Simulation summary

* LaPdSe (space group P63/mmc): PBEsol net magnetic moment μ 0.00 μB per atom
* MgTa2C3 (space group C2/m): r²SCAN bulk modulus 247 GPa
* Cd2 Cs1 Cu1 Ga6 Sn8 Te8 (space group No. 166): r²SCAN+rVV10 density 4.90 g/cm^3, decomposition energy (negative if stable) 123 meV per atom, cohesion energy 3.03 eV per atom, electronic density of states at the Fermi level N(E_F) 0.07 per eV per atom
* samarium nickel germanide (SmNi3Ge3) (space group No. 139), (100) facet, no spin: r²SCAN surface energy per unit area 1.21 J/m²
* Ag7 Ca4 Co15 Mn6 O42 (space group No. 143): r²SCAN+U+rVV10 formation energy from the elements -1.43 eV per atom
* platinum molybdenum oxide (PtMoO4) (space group No. 82): r²SCANh atomic volume 15.8 Å³/atom
* strontium palladium fluoride (SrPdF4) (space group No. 140): HSE06 calculated E_gap 3.61 eV
* iron arsenide (FeAs3) (space group No. 2): r²SCAN atomic volume 17.8 Å³/atom
* nickel tin boride (Ni20Sn3B6) (space group No. 225), compare: mixture: BEEF-vdW formation energy calculated with the BEEF-vdW functional -0.240 eV per atom, BEEF-vdW ensemble standard deviation of the formation energy 0.079 eV per atom, ensemble error estimate for the energy with respect to the mixture of competing phases 5 meV per atom, share of ensemble functionals that energetically favor it over the mixture of competing phases 6 %
* magnesium platinum germanide (Mg3Pt5Ge) (space group No. 129): r²SCAN calculated E_gap 0.00 eV
* scandium tantalum carbide (ScTaC) (space group No. 166): r²SCAN density 8.62 g/cm^3, decomposition energy (negative if stable) 118 meV per atom, cohesion energy 7.06 eV per atom, electronic density of states at the Fermi level N(E_F) 0.57 per eV per atom
* Hf2 La2 O5 S2 (space group No. 139): r²SCAN net magnetic moment μ 0.00 μB per atom